Computed values

HSE06 hybrid DFT gives a neutral C-on-Ge antisite (1-fold site) in Ge3SiC4 (space group Pm) (32-atom cell, from the pure elements) (remark: doubtful: it includes the strain energy of another functional's geometry) a ΔE_f of 1.1 eV.

BLYP gives the (110) surface of CdSn3Se4 (space group P4/mmm) (5.9 Å film) (remark: doubtful: it includes the strain energy of another functional's geometry) a surface energy σ of 0.1 J m-2.

optB88-vdW gives manganese on the nickel site (Mn_Ni) (site 1 of 2) in RhNi3Al4 (space group P4/mmm) (substitution level 1/12) (remark: doubtful: it includes the strain energy of another functional's geometry) a substitution energy E_sub of 0.8 eV.

HSE06 hybrid DFT gives a neutral indium antisite on the arsenic site (In_As) (site 2 of 4) in In2AlPAs2 (space group P3m1) (48-site supercell, all Δμ = 0 relative to the elemental phases) (remark: doubtful: it includes the strain energy of another functional's geometry) a ΔE_f of 3.3 eV.